Compound; Symmetry; System; Theory; Remark; Result
4H-SiC(000-1), with one H on each top C atom; -; etch step (*Si)3CH + HCl(g) → (*Si)3CCl + H2(g) (HCl replacing H), 0.98 nm² cell; transition-state theory on HSE06-D3(BJ)//r²SCAN+rVV10; "r2SCAN+rVV10 missed its lab check on barriers; on the hexagonally stacked one of this polytype's two terraces"; "common logarithm of the rate in s⁻¹ per empty site for crossing the barrier from the gas at 1 Torr and 25 °C -54.4; common logarithm of the rate in s⁻¹ per empty site for crossing the barrier from the gas at 1 Torr and 250 °C -29.2; common logarithm of the rate in s⁻¹ per empty site for crossing the barrier from the gas at 1 Torr and 600 °C -15.5; log₁₀[k(25 °C)/s⁻¹] for reaction from the adsorbed complex -49.0; log₁₀[k(250 °C)/s⁻¹] for reaction from the adsorbed complex -22.5"
amorphous Ga-Zn-O with Ga:Zn = 2:1; -; "O atom (bonded to 1 Ga and 2 Zn; 3.98 Å from the defect) at an O vacancy holding two H (charge +2; as one H on metal and a hydroxyl; the missing O was bonded to 2 Ga and 2 Zn; nearest metals Ga at 1.9 Å, Zn at 1.9 Å, Ga at 2.4 Å, Zn at 2.5 Å and Zn at 3.3 Å)"; DFT (r2SCAN); "such values missed their lab check; a learned potential made the glass"; "¹⁷O quadrupole coupling constant (C_Q) -3.32 MHz; EFG asymmetry parameter η 0.59"
bare (110) surface of GaAs; -; etch step CH2F2(g) → CH2F (on 1 As) + F (on 1 Ga) (CH2F2 breaking its C-F bond), supercell cross-section 1.35 nm²; rev-vdW-DF2//r²SCAN+rVV10; not checked against measurements; "barrier height ΔE‡ above the adsorbed pre-reaction complex 0.84 eV; ΔE_TS vs. isolated reactants 0.57 eV; E_a,rev 1.42 eV; overall E_a (max. rise from any state to a later state) 0.84 eV"
amorphous Si3N4 slab with 4.3 F/nm² and 4.3 NH/nm² on its surface; -; "C atom (bonded to 3 H and Al; one of 2 alike) of intact adsorbed AlMe2Cl, at a coverage of 0.86/nm²"; r²SCAN ΔSCF on r²SCAN+rVV10 geometries; "its lab check passed, but had no case like this; one small patch, and a learned potential made the glass; the surface is metastable, as it has a lower form"; C 1s BE (vs. E_vac of the adsorbate-free surface, one-point calibration to experiment) 287.70 eV
reaction Rh(CH2CHCHCH2)(Cp)* → Rh(CH2CHCCH2)(Cp)* + H* on Rh(111) precovered with 1.9 (Cp) per nm²; -; cell cross-section 1.57 nm^2; harmonic transition-state theory on optB88-vdW//rev-vdW-DF2; "the same calculation in rev-vdW-DF2 missed its lab check on clean surfaces' barriers; DFT didn't follow the whole path; may be too fast, as any rise to the separated fragments isn't counted"; log10 γ (reaction probability per gas-phase collision with the surface, no blocking by the layer, 300 °C) 0.0
amorphous In-Ga-Zn-O (In:Ga:Zn = 2:1:2); -; "Zn atom (bonded to 4 O; 3.87 Å from the defect) at interstitial H (charge -1; as H on metal; nearest metals In at 1.8 Å, In at 2.0 Å, Zn at 2.4 Å, Zn at 2.7 Å and In at 3.2 Å)"; HSE06 on r²SCAN geometries; "such values missed their lab check; a learned potential made the glass; usually not the lowest form at this charge"; QCC C_Q for Zn-67 -21.8 MHz
clean W(110); -; "F atom (in F3W; bonded to W) of the adsorbed product of the step WF4* → WF3* + F* (earlier: WF6 dissociates at its bond to F, then the fragment gives F to the face), at a coverage of 0.88/nm²"; r²SCAN on r²SCAN+rVV10 geometries; the product may have lower forms; "ground-state partial charge on F from Bader analysis -0.65 e; QTAIM charge of F in the presence of the core hole, including the hole's charge 0.01 e; Bader electron gain ΔN of the adsorbate in response to core ionization (overestimates the transferred charge) 0.94"
amorphous In-Zn-O with In:Zn = 1:2; -; "Zn atom (bonded to 5 O; 3.20 Å from the defect) at interstitial H (charge -1; as H on metal; nearest metals Zn at 1.7 Å, Zn at 1.8 Å, In at 2.9 Å, Zn at 3.0 Å and Zn at 3.2 Å)"; HSE06 on r²SCAN geometries; "such values missed their lab check; a learned potential made the glass; usually not the lowest form at this charge"; QCC C_Q for Zn-67 19.3 MHz
monoclinic HfO2; P21/c; Ba on Hf's site next to W on Hf's site, in its lowest form at each charge; hybrid DFT (HSE06); "the supercell may bias an open shell's anisotropy; not checked against measurements"; "slope of defect formation energy vs. (001) biaxial tensile strain, charge state -1, Fermi level at VBM -271 meV/%; formation energy strain slope, uniaxial tension ∥ [100], q = -1, E_F − E_VBM = 0 -142 meV/%"
initially bare Mo(100), then modified (added F: 15.2 per nm²); -; recoil ejection of F from the surface, kick along the outward normal to the F atom, which has 2 F-Mo bonds to the surface and is outermost, 0.79 nm² cell at 0 K; r²SCAN molecular dynamics; this method missed its lab check on differences between elements' cohesive energies; "min. recoil energy required for ejection 4.82 eV; recoil threshold in units of the frozen-atom removal energy 1.03"
Ir(111) with fcc-site O at one-quarter-monolayer coverage in a (2×2) arrangement; -; "band of the rock of CH2 bonded to C and Ir (mixed with the skeletal bend at C bonded to three C and Pt; one mode per cell) at the reacting site after the step Pt(MeCp)Me3 → C9H15Pt* + H* (Pt(MeCp)Me3 dissociates at a C-H bond of the ring's methyl), supercell cross-section 1.0 nm²"; DFT (PBEsol); "such values missed their lab check in r2SCAN+rVV10; the product may have lower forms; less sure, as it couples to atoms that were held"; harmonic vibrational frequency 333 cm^-1
initially bare CoSi2(111), ending in a Si-Co-Si trilayer, after adsorbing 0.9 Br per nm²; -; 1.10 nm² cell; rev-vdW-DF2//r²SCAN+rVV10; -; "Φ 5.16 eV; change in work function from the unmodified surface -0.14 eV"